With PET-MAD-S 1.6 (machine-learned potential), we obtain for Sn3S2Se (P-3m1, trigonal) (+1% uniaxial strain along [11-20], other dimensions held) an E_strain of 0.740 meV atom⁻¹ and a uniaxial stress (+ tensile, − compressive) of 0.894 GPa.